compound & symmetry & functional & result \\
\hline
tetragonal USbS & P4/nmm, No. 129 & r2SCAN & ρλ along the worst axis 235 ×10⁻¹⁶ Ω m²; current spin polarization -64 % \\
tetragonal MgGa$_{2}$Bi & P4/mmm, No. 123 & r2SCAN & ρλ along the worst axis 10.7 ×10⁻¹⁶ Ω m² \\
tetragonal YPt$_{7}$Sn$_{2}$P$_{2}$ & I4/mmm, No. 139 & r2SCAN & ρλ along the worst axis 29.2 ×10⁻¹⁶ Ω m² \\
tetragonal Ce$_{2}$CoIn$_{8}$ & P4/mmm, No. 123 & r2SCAN & ρλ along the worst axis 39.2 ×10⁻¹⁶ Ω m² \\
tetragonal Hg$_{2}$PaBr$_{5}$ & I4/mmm, No. 139 & r2SCAN+rVV10 & ρλ along the worst axis 819 ×10⁻¹⁶ Ω m² \\
monoclinic Ti$_{2}$SbS$_{6}$ & C2/m, No. 12 & r2SCAN+rVV10 & ρλ along the worst axis 741 ×10⁻¹⁶ Ω m² \\
Sc2Mn3Ru & C2/m & r2SCAN & ρλ along the worst axis 21.0 ×10⁻¹⁶ Ω m²; current spin polarization 19 % \\
tetragonal Ca$_{2}$Au$_{4}$ZnGa$_{3}$ & P$\bar{4}$m2, No. 115 & r2SCAN & ρλ along the worst axis 24.5 ×10⁻¹⁶ Ω m² \\
Ba2CuOsO6 & I4/mmm & r2SCAN+U & ρλ along the worst axis 44.1 ×10⁻¹⁶ Ω m²; current spin polarization 30 % \\
Ti8WGa2 & C2/m & r2SCAN & ρλ along the worst axis 38.8 ×10⁻¹⁶ Ω m² \\
tetragonal SrCd$_{2}$Ge$_{2}$ & I4/mmm, No. 139 & r2SCAN & ρλ along the worst axis 26.7 ×10⁻¹⁶ Ω m² \\
tetragonal MgMnRu$_{2}$C & P4/mmm, No. 123 & r2SCAN & ρλ along the worst axis 16.5 ×10⁻¹⁶ Ω m² \\
orthorhombic RbCoNp$_{2}$S$_{4}$ & Cmcm, No. 63 & r2SCAN & ρλ along the worst axis 832 ×10⁻¹⁶ Ω m²; current spin polarization 100 % \\
CaAg4Si2 & Cmmm & r2SCAN & ρλ along the worst axis 14.9 ×10⁻¹⁶ Ω m² \\
orthorhombic PdPt$_{8}$In$_{2}$ & Immm, No. 71 & r2SCAN & ρλ along the worst axis 16.9 ×10⁻¹⁶ Ω m² \\
monoclinic AgMnP$_{2}$Se$_{6}$ & C2, No. 5 & r2SCAN+rVV10 & ρλ along the worst axis 75.0 ×10⁻¹⁶ Ω m²; current spin polarization 100 % \\
tetragonal Mn$_{3}$Ir & P4/mmm, No. 123 & r2SCAN & ρλ along the worst axis 18.6 ×10⁻¹⁶ Ω m²; current spin polarization -18 % \\
trigonal Ti$_{6}$CN & P$\bar{3}$1c, No. 163 & r2SCAN & ρλ along the worst axis 30.0 ×10⁻¹⁶ Ω m² \\
MgPd3 & Pmmn & r2SCAN & ρλ along the worst axis 28.9 ×10⁻¹⁶ Ω m² \\
tetragonal Y$_{2}$MnGaC & P4/mmm, No. 123 & r2SCAN & ρλ along the worst axis 25.7 ×10⁻¹⁶ Ω m² \\
tetragonal Ca$_{2}$MnIr$_{3}$Si$_{4}$ & P$\bar{4}$m2, No. 115 & r2SCAN & ρλ along the worst axis 83.4 ×10⁻¹⁶ Ω m² \\
BaNi2Ga2 & Fddd & r2SCAN & ρλ along the worst axis 18.6 ×10⁻¹⁶ Ω m² \\
orthorhombic CaMgZn & Pbcm, No. 57 & r2SCAN & ρλ along the worst axis 22.8 ×10⁻¹⁶ Ω m² \\
tetragonal ThRh$_{4}$B$_{4}$ & P4$_{2}$/nmc, No. 137 & r2SCAN & ρλ along the worst axis 28.3 ×10⁻¹⁶ Ω m² \\